Simulation summary

formula & space group & case & functional & remark & result \\
\hline
HfZr3 & P-6m2 & neutral Zr-on-Hf antisite, 36-atom cell, Zr-rich & PET-OMat-S (machine-learned potential) & - & E$_f$ 0.00 eV \\
trigonal Ga$_2$InAsSb$_2$(11-20) surface & P3m1 & 8.6-Å-thick slab & DFT-PBEsol & - & γ$_{surf}$ 0.43 J m⁻² \\
orthorhombic iron(III) titanate (Fe$_2$TiO$_5$) & Cmcm & (001) surface plane, 15.2-Å-thick slab & DFT-PBE & not the ground state & γ$_{surf}$ 0.68 J m⁻² \\
BaHf2O6Sr & Cmmm & neutral O_{i}, 30-atom host supercell & HSE06@PBE & doubtful & theoretical largest energy gap near the Fermi level 2.677 eV \\
α-elemental tin & Fd-3m & substitutional As dopant, sublattice concentration 1/32 & DFT (LDA) & doubtful & density of states N(E) averaged over approximately E$_F$ ± 0.4 eV 0.124 states/eV per atom \\
orthorhombic Al$_3$GaTe$_3$Se & Immm & - & DFT-PBEsol & - & mean atomic volume 23.3 Å³ per atom \\
HfZrO4 & I41/a & (110) surface, 7.2 Å film & DFT-PBE & - & ionization energy 5.95 eV \\
MnCoF$_4$ & - & (100)-cut slab, ~10 Å thick ({110} of the parent tetragonal lattice), outermost F replaced by Br & DFT (r2SCAN) & - & density of states N(E) averaged over approximately E$_F$ ± 0.2 eV 0.187 states/eV per atom; spin polarisation of the electronic states near the Fermi level -49.82 %; largest on-site spin moment 4.232 μB \\